{"formula": "PbSnO₂", "sg": "#28", "case": "+1% equibiaxial strain in (001)", "xc": "rev-vdW-DF2", "remark": "doubtful: the k-points may have missed a band edge, or a crossing of bands", "computed band gap [eV]": 1.6}
{"formula": "Re₂AgZn", "sg": "#123", "xc": "r²SCAN", "computed band gap [eV]": 0.0}